compound	symmetry	case	method	remark	result
clean TiN(100)	-	N atom (in C4H12NSi; bonded to 2 C and Si, and to Ti of the surface) of the adsorbed product of the step SiMe2(NMe2)2 → SiMe2(NMe2)* + NMe2*, at a coverage of 0.86/nm²	r2SCAN on r2SCAN+rVV10 geometries	the product may have lower forms; the hole is probably overscreened in this small cell	Bader charge of N (with the core hole, counting its charge) -1.28 e; adsorbate's gain of Bader electrons with the core hole (which overstates the charge transfer) 0.50
bare (0001) β-Si3N4	-	surface N atom (bonded to H and 2 Si; 0.3 Å below the adsorbate-free surface's top heavy atom) beside reacted HCl (split into Cl (on Si) and H (on N)), at a coverage of 0.67/nm²	r2SCAN on r2SCAN+rVV10 geometries	the surface is metastable, as it has a lower form; other products may be lower	Bader charge of N (ground state) -1.97 e; Bader charge of N (with the core hole, counting its charge) -1.57 e
bare monoclinic-phase ZrO2 (-111) substrate	-	N atom (bonded to 2 C and Hf) of intact adsorbed HfCp(NMe2)3, at a coverage of 0.75/nm²	r2SCAN on r2SCAN+rVV10 geometries	-	Bader charge of N (ground state) -1.24 e; Bader charge of N (with the core hole, counting its charge) -1.18 e; adsorbate's gain of Bader electrons with the core hole (which overstates the charge transfer) 0.19
Si0.5Ge0.5(100)-(2×1), with one H on each dimer atom	-	N atom (in C6H18N3Zr; bonded to 2 C and Zr; one of 3 alike) of the adsorbed product of the step Si-H* + Zr(NMe2)4 → Si-Zr(NMe2)3* + HNMe2, coverage 0.82 per nm²	r2SCAN on r2SCAN+rVV10 geometries	one random arrangement of the alloy; the product may have lower forms	Bader charge of N (ground state) -1.30 e; Bader charge of N (with the core hole, counting its charge) -1.21 e; adsorbate's gain of Bader electrons with the core hole (which overstates the charge transfer) 0.21; range of the initial-state N 1s shifts over the like atoms (highest less lowest) 0.06 eV
(101) surface of α-cristobalite SiO2 with a single-silanol density of 4.9 nm⁻²	-	N atom (in a molecule with no bond to the surface; bonded to H and 2 C; donating an H bond to O) of intact adsorbed pyrrole, at a coverage of 0.61/nm²	r2SCAN on r2SCAN+rVV10 geometries	-	Bader charge of N (ground state) -1.35 e; Bader charge of N (with the core hole, counting its charge) -1.30 e; adsorbate's gain of Bader electrons with the core hole (which overstates the charge transfer) 0.08
clean Ru(0001) surface	-	N atom (bonded to 2 H and C, and to Ru of the surface) of intact adsorbed MeNH2, at a coverage of 0.99/nm²	r2SCAN on r2SCAN+rVV10 geometries	-	Bader charge of N (ground state) -1.16 e; Bader charge of N (with the core hole, counting its charge) -1.28 e; adsorbate's gain of Bader electrons with the core hole (which overstates the charge transfer) 0.48
clean NiAl(110)	-	N atom (bonded to 2 C and Si, and to Al of the surface; one of 2 alike) of intact adsorbed SiH(NMe2)3, at a coverage of 1.08/nm²	r2SCAN on r2SCAN+rVV10 geometries	at best metastable, as a reacted form is lower	Bader charge of N (ground state) -1.59 e
wurtzite gallium mononitride	-	Zr_Ga defect, q = +1	r2SCAN meta-GGA	-	Bader charge of N (mean over 4 atoms 2.1 Å from the defect's centre) -1.66 e; Bader charge of N (one atom 3.1 Å from the defect's centre) -1.63 e; Bader charge of Ga (mean over 6 atoms 3.2 Å from the defect's centre) 1.61 e; Bader charge of Ga (mean over 6 atoms 3.3 Å from the defect's centre) 1.61 e
titanium (Ti)	P6_3/mmc, no. 194	N at a vacancy trap site, N in 6-fold Ti coordination	r2SCAN meta-GGA	-	Bader charge of N -1.95 e; Bader volume of N 11.2 Å³
wurtzite aluminium nitride	-	(N_i + N_i) complex, charge 0, atom: N with 2 N at 1.26 to 1.39 Å and 2 Al at 1.81 to 2.28 Å, part of the defect	r2SCAN meta-GGA	-	Bader charge of N (ground state) -0.58 e; change in the Bader charge of N (from the perfect crystal) 1.82 e
2H-tungsten(IV) sulfide	-	(C_S + N_S) complex, 2H polytype, at the measured lattice, charge -1, atom: N with 1 C at 1.68 Å and 3 W at 2.04 Å, part of the defect	r2SCAN meta-GGA	-	Bader charge of N (ground state) -1.10 e
TiO2(110) (rutile, clean surface)	-	N atom (in C6H18HfN3; bonded to 2 C and Hf; N-C 1.45 Å, N-Hf 2.04 Å) of the adsorbed product of the step Hf(NMe2)4 → Hf(NMe2)3* + NMe2*, at a coverage of 0.87/nm²	r2SCAN on r2SCAN+rVV10 geometries	the product may have lower forms	Bader charge of N (ground state) -1.29 e; Bader charge of N (with the core hole, counting its charge) -1.20 e; adsorbate's gain of Bader electrons with the core hole (which overstates the charge transfer) 0.26
bare Rh(111)	-	N atom (in C2CoNO3; bonded to O and Co) of reacted Co(CO)3(NO) (split into C2CoNO3 (on Rh) and CO (on Rh)), coverage 1.01 per nm²	r2SCAN on r2SCAN+rVV10 geometries	other products may be lower	Bader charge of N (ground state) 0.28 e; Bader charge of N (with the core hole, counting its charge) -0.30 e; adsorbate's gain of Bader electrons with the core hole (which overstates the charge transfer) 1.01
h-boron nitride	-	(O_N + V_B) complex, at the measured lattice, charge -2, atom: N with 3 B at 1.43 to 1.65 Å, 1.8 Å from the defect	r2SCAN meta-GGA	-	Bader charge of N (ground state) -2.18 e; change in the Bader charge of N (from the perfect crystal) 0.04 e
bare NiSi(010), in the setting Pnma, whose b is the shortest axis	-	N atom (bonded to H, C and N, and to Ni of the surface) of intact adsorbed benzotriazole, coverage 0.89 per nm²	r2SCAN on r2SCAN+rVV10 geometries	the thin slab distorts; the surface is metastable, as it has a lower form	Bader charge of N (ground state) -0.85 e; Bader charge of N (with the core hole, counting its charge) -0.97 e; adsorbate's gain of Bader electrons with the core hole (which overstates the charge transfer) 0.61
intermetallic Ru2Al3	I4/mmm, no. 139	N at a vacancy trap on the Ru sublattice, N in 5-fold Al coordination	r2SCAN meta-GGA	-	Bader charge of N -2.56 e; Bader volume of N 14.9 Å³
hydroxylated monoclinic HfO2(-111) surface (2.3 terminal OH/nm², 2.3 bridging OH/nm²)	-	N atom (in C10H24MoN3; bonded to C and Mo) of the adsorbed product of the step O-H* + Mo(NtBu)2(NMe2)2 → O-Mo(NtBu)2(NMe2)* + HNMe2, at a coverage of 0.76/nm²	r2SCAN on r2SCAN+rVV10 geometries	the product may have lower forms	Bader charge of N (ground state) -1.09 e; Bader charge of N (with the core hole, counting its charge) -1.04 e; adsorbate's gain of Bader electrons with the core hole (which overstates the charge transfer) 0.31
(111)-oriented CoSi2 with a bare surface ending in the atomic planes Si, Co, Si	-	N atom (bonded to 2 C and Hf, and to Si of the surface; one of 3 alike) of intact adsorbed HfCp(NMe2)3, at a coverage of 0.91/nm²	r2SCAN on r2SCAN+rVV10 geometries	-	Bader charge of N (ground state) -1.50 e; Bader charge of N (with the core hole, counting its charge) -1.32 e; adsorbate's gain of Bader electrons with the core hole (which overstates the charge transfer) 0.56; range of the initial-state N 1s shifts over the like atoms (highest less lowest) 0.05 eV
distorted cubic TaN(100) without adsorbates	-	surface N atom (bonded to Ta, and to 2 Si of the adsorbate; 1.3 Å above the adsorbate-free surface's top heavy atom) beside reacted trisilylamine (split into SiH2 (on N and Ta), 3 × H (on Ta) and H4NSi2 (on N and Ta)), at a coverage of 0.65/nm²	r2SCAN on r2SCAN+rVV10 geometries	the thin slab distorts; the surface is metastable, as it has a lower form; other products may be lower	Bader charge of N (ground state) -2.04 e; Bader charge of N (with the core hole, counting its charge) -1.62 e
Ir(111), with a quarter layer of O in fcc hollows (2×2)	-	N atom (bonded to 2 C and Ti, and to Ir of the surface; one of 2 alike) of intact adsorbed Ti(NMe2)4, coverage 0.98 per nm²	r2SCAN on r2SCAN+rVV10 geometries	partly dissociated, with a bond stretched by over 18%	Bader charge of N (ground state) -1.10 e; Bader charge of N (with the core hole, counting its charge) -1.13 e; adsorbate's gain of Bader electrons with the core hole (which overstates the charge transfer) 0.67
clean W(110) surface	-	N atom (in C8H23N4Ti; bonded to 2 C and Ti) of reacted Ti(NMe2)4 (split into C8H23N4Ti (on W) and H (on W)), at a coverage of 0.88/nm²	r2SCAN on r2SCAN+rVV10 geometries	other products may be lower; the hole is probably overscreened in this small cell; a charge-transfer final state, so the main line may lie higher	Bader charge of N (with the core hole, counting its charge) -1.18 e; adsorbate's gain of Bader electrons with the core hole (which overstates the charge transfer) 0.80